DFT results

Q: What does MACE-MPA-0 (machine-learned potential) give for AlMnNb [P63/mmc]?
A: The formation energy is -0.18 eV per atom.